Bi6O4S5 [I4/mmm] / r2SCAN+rVV10 / conduction-band density of states effective mass 1.19 m₀ / smallest principal value of the conduction-band effective mass tensor 0.17 m₀ / interband spacing to the next-higher band at the electron band edge 0.16 eV / hole density-of-states effective mass 5.25 m₀ / hole effective mass in the lightest direction 0.60 m₀ / energy separation between the highest and second-highest valence bands at the VBM k-point 0.05 eV
3R-MoS2 / r2SCAN+D4 / conduction-band density of states effective mass 3.71 m₀ / minimum interband spacing to the next-higher band over near-edge electron states 0.76 eV / smallest principal value of the conduction-band effective mass tensor 0.50 m₀ / electron effective mass in the heaviest direction 4.78 m₀ / interband spacing to the next-higher band at the electron band edge 1.44 eV / hole density-of-states effective mass 0.76 m₀; vs lab value: MoS2 (P63/mmc): electron mass = 0.85 m_e (approximate, electron-doped surface layer, density of order 1e13 cm-2, ARPES)
Bi2Au2CuK3 [C2/m] / r2SCAN+rVV10 / conduction-band density of states effective mass 0.41 m₀ / smallest principal value of the conduction-band effective mass tensor 0.15 m₀ / electron effective mass in the heaviest direction 3.87 m₀ / interband spacing to the next-higher band at the electron band edge 0.92 eV / hole density-of-states effective mass 0.68 m₀ / hole effective mass in the lightest direction 0.23 m₀
α-ZrNI [Pmmn] / r2SCAN meta-GGA / conduction-band density of states effective mass 1.25 m₀ / smallest principal value of the conduction-band effective mass tensor 0.31 m₀ / interband spacing to the next-higher band at the electron band edge 1.80 eV / hole density-of-states effective mass 0.70 m₀ / hole effective mass in the lightest direction 0.19 m₀ / effective hole mass m_h* along the direction of largest mass 1.77 m₀